First-principles data

* the reaction IrCl(CO)* → IrCl* + CO* on Al/Ir-terminated IrAl(110) precovered with 4.9 I per nm², 1.02 nm² cell: rev-vdW-DF2 transition-state Ir–C bond length for the bond being broken 3.67 angstrom, TS imaginary mode frequency with a frozen slab (absolute value) 146 1/cm, net charge on the adsorbate at the saddle point (Bader partitioning) -1.63 e, zero-point energy contribution to the forward activation barrier -0.04 eV
* the reaction Ir(C2H4)(acac)* → Ir(acac)* + C2H4* on Ir(100), acac: acetylacetonate: rev-vdW-DF2 transition-state Ir–C bond length for the bond being broken 2.36 angstrom, TS imaginary mode frequency with a frozen slab (absolute value) 92 1/cm, net charge on the adsorbate at the saddle point (Bader partitioning) -0.40 e, zero-point energy contribution to the forward activation barrier -0.08 eV